Computed values

Q: What does LAK ΔSCF on r2SCAN geometries give for a Ga atom (neighbours O at 1.82, 1.83, 1.85 and 1.92 Å; nearest metal Ga at 2.84 Å) in amorphous In-Ga-Zn oxide (In:Ga:Zn = 3:2:1) (defect-free, quenched sample 7) (remark: not checked against measurements; a learned potential made the glass)?
A: The core-electron binding energy shift ΔCEBE of Ga 2p from the Ga mean in the defect-free film is 0.14 eV.

Q: What does r²SCAN give for in-plane O diffusion at the Ir(111)/TiN(111) coincidence interface (N-terminated TiN) (16:13 coincidence cell, rotation angle 13.9°, TiN strained by 0.8% and 0.8%) (remark: this method missed its lab check; an idealized interface; metastable, as the host can rebuild around the defect; some host atoms leave their sites in the lowest form)?
A: The segregation energy relative to the most stable site in bulk Ir (negative = favourable) is -2.55 eV.

Task: estimate the r2SCAN+rVV10 result for GeH4 on clean GaN(10-10) (1.01 intact molecules per nm²) (remark: not checked against measurements; at best metastable, as a reacted form is lower in r2SCAN+rVV10).
Answer: E_ads (negative for stable adsorption) -0.51 eV

Task: estimate the LAK on r2SCAN geometries result for an O atom (neighbours Ga at 1.92 Å (which has 4 O), Zn at 2.00 Å (4 O), Zn at 2.01 Å (4 O), Zn at 2.15 Å (4 O); 3.04 Å from the defect) at an O vacancy (charge 0; the missing O was bonded to 2 Ga and 1 Zn; nearest metals Ga at 1.7 Å, Zn at 1.9 Å, Ga at 2.9 Å, Ga at 3.0 Å and Ga at 3.6 Å) in amorphous oxide of Ga and Zn in the atomic ratio 1:1 (remark: such values missed their lab check; a learned potential made the glass; includes a lasting rearrangement of the glass).
Answer: ¹⁷O QCC (C_Q) 2.88 MHz and quadrupolar asymmetry 0.80

Task: estimate the LAK on r2SCAN geometries result for a Ga atom (bonded to 4 O; 3.89 Å from the defect) at an O vacancy with one H 4.1 Å away (charge -1; as H on metal; the missing O was bonded to 2 Ga and 1 Zn; the metals nearest to the vacant site are In at 2.0 Å, In at 2.1 Å, In at 2.4 Å, Ga at 2.8 Å and Ga at 3.5 Å) in glassy InGaZnO4 (remark: such values missed their lab check; a learned potential made the glass; it may ionize in a larger cell; metals trap two of the electrons, and in HSE06 such forms are almost never as stable as charge +1).
Answer: ⁷¹Ga C_Q -26.0 MHz

Task: estimate the r²SCAN result for an O atom (bonded to 3 Ga; 3.02 Å from the defect) at interstitial H (charge -1; as H on metal; nearest metals Ga at 1.6 Å, In at 2.1 Å, Ga at 3.0 Å, Ga at 3.0 Å and Ga at 3.3 Å) in amorphous oxide of In and Ga in the atomic ratio 1:5 (remark: such values missed their lab check; a learned potential made the glass; usually not the lowest form at this charge).
Answer: ¹⁷O QCC (C_Q) 4.83 MHz and quadrupolar asymmetry 0.75

Q: What does r2SCAN+rVV10 give for a shorted capacitor of polar (Pca21) Hf0.5Zr0.5O2 (111) between Rh(111) electrodes (6 cation planes thick, ordered alloy, fcc Rh strained to fit the film, abrupt single-domain model, polarization counted from cubic fluorite, with 1/2 O added and 1/2 H added for each outermost cation at its top interface, polarized toward the top interface, planes counted from the interface that the polarization points away from) (remark: not checked against measurements)?
A: The N(EF) in cation plane 1 is 0.043 per eV per cation, the N(EF) in cation plane 2 is 0.0025 per eV per cation, the N(EF) in cation plane 3 is 0.00011 per eV per cation, the N(EF) in cation plane 4 is 6.8e-05 per eV per cation, the N(EF) in cation plane 5 is 0.0012 per eV per cation and the N(EF) in cation plane 6 is 0.028 per eV per cation.

Q: What does r2SCAN ΔSCF on r2SCAN+rVV10 geometries give for a C atom (bonded to 3 H and N; one of 2 alike) of intact adsorbed HNMe2 on (001) facet of monoclinic-phase HfO2, fluorinated to 7.6 bridging F per nm² (coverage = 0.95/nm2) (remark: not checked against measurements; one of several forms of this termination; the surface is metastable, as it has a lower form)?
A: The C 1s core-level shift (CLS) vs. C bonded to 3 H and N in gas-phase HNMe2 is 0.06 eV, the initial-state part of the C 1s shift (relative to C bonded to 3 H and N in gaseous HNMe2) is 1.32 eV and the final-state (screening) part of the C 1s shift (relative to C bonded to 3 H and N in gaseous HNMe2) is -1.26 eV.

Q: What does HSE06 on r2SCAN geometries give for BAs (F-43m) with 6.25% of the As atoms replaced by Se (2.3×10²¹ cm⁻³) (periodic neutral impurities, r2SCAN lattice of the undoped host, spin-orbit coupling neglected) (remark: not checked against measurements)?
A: The ratio of free-electron concentration to dopant concentration is 1 and the calculated EC − EV of the undoped host is 1.820 eV.

Task: estimate the PBEsol on rescaled r2SCAN geometries result for the Mn-O pair (Mn on Mo's site and interstitial O) in Mo [Im-3m] (108-site supercell, 3.24 Å apart, sharing 2 host neighbours, O beside 4 Mo) (remark: not checked against measurements; the functionals find different magnetic states).
Answer: E_bind (> 0 attractive, < 0 repulsive) 0.137 eV

Q: What does r2SCAN + harmonic transition-state theory give for an O vacancy near the interface of amorphous HfO2 on amorphous SiO2 (model 2) (1.2 Å into the amorphous SiO2 from interface 1, total charge 0, reaction: Si-Si + H2 → Si-H + H-Si) (remark: one path at one site in one model; an end point may not be fully relaxed; may include a change elsewhere in the stack; only H's modes are counted; no tunnelling; not checked against measurements)?
A: The forward kinetic isotope effect, kH/kD, at 125 °C is 1.5 and the forward kinetic isotope effect, kH/kD, at 400 °C is 1.8.

Q: What does transition-state theory on rev-vdW-DF2//r2SCAN+rVV10 give for the etch step Cl2(g) → Cl (held as an anion, near the surface but with no covalent bond to it) + Cl (on the site's own Si and its neighbour Si), with the surface's Si-Si (the named bond) parted (the first reaction of Cl2 near the Si-Si dimer bond of (*Si)2(*SiCl)SiCl; biaxially strained by -2%) on chlorine-passivated Si(100)-2×1 surface with one chlorine atom on each dimer atom (cell area 1.14 nm²) (remark: r2SCAN+rVV10 missed its lab check on barriers; another bond may react more easily)?
A: The log10 of the forward rate per vacant site (s⁻¹) from the gas at a reactant partial pressure of 1 Torr and 25 °C is -5.3, the log10 of the forward rate per vacant site (s⁻¹) from the gas at a reactant partial pressure of 1 Torr and 250 °C is -2.0, the log10 of the forward rate per vacant site (s⁻¹) from the gas at a reactant partial pressure of 1 Torr and 600 °C is -0.1, the log10 of the rate constant in s⁻¹ for passage from the adsorbed state through the TS at 25 °C is 1.7 and the log10 of the rate constant in s⁻¹ for passage from the adsorbed state through the TS at 250 °C is 5.9.

Q: What does r²SCAN give for a Zn atom (bonded to 4 O; 3.67 Å from the defect) at an O vacancy holding one H (charge -1; as H on metal; the missing O was bonded to 3 In and 1 Zn; nearest metals In at 2.0 Å, In at 2.1 Å, Zn at 2.4 Å, Zn at 3.2 Å and Zn at 3.2 Å) in amorphous multicomponent oxide with In, Ga and Zn cations in a mole ratio of 2:1:3 (remark: not checked against measurements; a learned potential made the glass; it may ionize in a larger cell; metals trap two of the electrons, and in HSE06 such forms are almost never as stable as charge +1; includes a lasting rearrangement of the glass; without the cell's charged background, about 0.2 eV higher per unit of positive charge; with the core hole its sign may differ)?
A: The initial-state Zn 1s core-level binding energy shift relative to the Zn average in the defect-free film is -0.49 eV and the change in the atom's initial-state Zn 1s binding energy on introducing the defect is -0.57 eV.

Task: estimate the r²SCAN result for In_Si in NiSi2 [Fm-3m].
Answer: partial charge on indium from Bader analysis 0.59 e, μ(In) 0 Bohr magnetons, defect relaxation volume 8.7 Å³, shortest indium-nickel distance 2.48 Å and shortest indium-silicon distance 2.74 Å

Q: What does HSE06 band edges on the r2SCAN+rVV10 line-up give for a shorted capacitor of polar (Pca21) Hf0.5Zr0.5O2 (001) between Mo(110) electrodes (8 cation planes thick, ordered alloy, bcc Mo strained to fit the film, abrupt single-domain model, polarization counted from cubic fluorite, with Hf in place of all the outermost cations at its top interface, polarized away from the top interface) (remark: this method missed its lab check)?
A: The conduction-band offset from the electrode Fermi level (P away from the interface) is 1.97 eV, the electron Schottky barrier height with polarization pointing toward the interface is 2.04 eV, the hole barrier Φh at the interface with negative bound polarization charge is 3.79 eV and the Φp (P pointing toward the interface) is 3.72 eV.

Q: What does r²SCAN give for migration of the iron interstitial in rutile GeO2 (path: the lowest for long-range travel along one line, charge +2) (remark: a change of spin could lower the barrier; the supercell may bias an open shell's anisotropy; not checked against measurements)?
A: The Em(ΔV/V0 = -1.5%, hydrostatic strain) is 0.726 eV, the Em(ΔV/V0 = +1.5%, hydrostatic strain) is 0.590 eV, the migration barrier Em (ε_biaxial = -2%, (001) plane) is 0.801 eV, the migration barrier Em (ε_biaxial = +2%, (001) plane) is 0.429 eV, the activation energy for migration in the most favorable orientation, uniaxially stressed along [100] to -1% strain is 0.826 eV and the activation energy for migration in the most favorable orientation, uniaxially stressed along [100] to +1% strain is 0.776 eV.

Task: estimate the HSE06 on r2SCAN geometries result for an O atom (bonded to 3 In; 3.15 Å from the defect) at an O vacancy holding two H (charge +2; as one H on metal and a hydroxyl; the missing O was bonded to 1 In and 2 Ga; nearest metals Ga at 2.0 Å, Ga at 2.1 Å, In at 2.4 Å, In at 3.0 Å and Ga at 3.7 Å) in amorphous oxide of In and Ga in the atomic ratio 2:1 (remark: such values missed their lab check; a learned potential made the glass).
Answer: ¹⁷O QCC (C_Q) 5.83 MHz

Task: estimate the GGA-PBEsol result for O at a vacancy of Pt near Pt on Al's site in Pt2Al3 [P-3m1] (replacing one 2d Al atom) (remark: not checked against measurements).
Answer: formation energy relative to that of interstitial O next to a vacancy of Al, vacancy on the 2d Al site -0.80 eV

Task: estimate the TASK on r2SCAN geometries result for ZnO (space group P6_3mc) doped with 5.9×10²⁰ cm⁻³ of S replacing 1.39% of the O atoms (periodic neutral impurities, r2SCAN lattice of the undoped host, spin-orbit coupling neglected) (remark: not checked against measurements).
Answer: shift of the valence band maximum on doping, referenced to the host atomic cores 0.026 eV, spectral weight PKm(k) of the valence band edge state 97 %, sulfur character of the valence band edge 2.7 %, host-core-aligned shift of the conduction band minimum (CBM) with doping 0.049 eV, unfolded spectral weight of the conduction band minimum 99 % and S character of the CBM 0.7 %

Task: estimate the transition-state theory with Eckart tunneling on PBE0-D3(BJ)//ωB97X-D3(BJ) result for the protonolysis reaction SiH2Cl2(g) + HBr(g) → SiH2BrCl(g) + HCl(g) (remark: the same calculation in ωB97M-V missed its lab check on rates).
Answer: log₁₀ of the second-order rate constant (cm³ molecule⁻¹ s⁻¹) in the infinite-pressure limit at 100 °C -31.2, log₁₀ of the second-order rate constant (cm³ molecule⁻¹ s⁻¹) in the infinite-pressure limit at 200 °C -27.3, log₁₀ of the second-order rate constant (cm³ molecule⁻¹ s⁻¹) in the infinite-pressure limit at 300 °C -24.7 and log₁₀ of the second-order rate constant (cm³ molecule⁻¹ s⁻¹) in the infinite-pressure limit at 400 °C -22.9

Task: estimate the r2SCAN+rVV10//rev-vdW-DF2 result for Al(N(CH3)2)I2 adsorbed on Al-terminated D023-ZrAl3(110) (remark: the same calculation in rev-vdW-DF2 missed its lab check; some starts fell apart, so it may be short-lived).
Answer: adsorption energy (negative values indicate binding) -2.97 eV and formation energy relative to Al(s), CH4(g), NH3(g), HI(g) and H2(g) -3.14 eV

Q: What does r2SCAN+rVV10 on rescaled r2SCAN geometries give for O_i in MoP [P-6m2] (energetically preferred site, O with 3 Mo and 6 P neighbors, H2O as the O source, H2 released) (remark: not checked against measurements)?
A: The solution energy without ZPE correction is 2.63 eV and the solution energy with zero-point vibrational energy (ZPVE) evaluated at the r2SCAN level is 2.42 eV.

Task: estimate the GGA-PBEsol result for NbC [Fm-3m] (tensile loading in the [111] direction, uniaxial stress state).
Answer: true stress σ at a tensile strain of 1% 4.46 GPa, true stress σ at a tensile strain of 2.5% 11.1 GPa, true stress σ at a tensile strain of 5% 21.6 GPa, true stress σ at a tensile strain of 7.5% 31.5 GPa and true stress σ at a tensile strain of 10% 40.8 GPa

Q: What does r2SCAN with a full core hole give for an O atom (of a hydroxyl; neighbours Ga at 1.85 Å (which has 4 O), Ga at 1.93 Å (5 O); H at 1.021 Å; 1.02 Å from the defect) at interstitial H (charge +1; as a hydroxyl; nearest metals Ga at 2.3 Å, Ga at 2.3 Å, Ga at 2.5 Å, Ga at 2.5 Å and Ga at 3.1 Å) in glassy Ga2O3 (smeared by 1 eV, energy axis anchored to the peak position measured for ZnO) (remark: such values missed their lab check; a learned potential made the glass)?
A: The O K-edge absorption onset at a cross section of 0.25 Mb is 533.59 eV, the absorption-weighted mean photon energy ⟨E⟩ at the O K edge from 528 to 548 eV is 540.16 eV, the O K-edge NEXAFS peak position (1st of 4) is 534.7 eV, the O K-edge NEXAFS peak energy (2nd peak out of 4) is 539.4 eV, the photon energy at the 3rd of 4 O K-edge absorption maxima is 541.0 eV and the O K-edge NEXAFS peak position (4th of 4) is 545.5 eV.